First-principles data

formula & space group & functional & volume [Å³ per atom] \\
\hline
Bi1 Sb1 Sc2 Se4 Te2 & Cm & PET-OMat-S+D3(BJ) (machine-learned potential) & 26.5 \\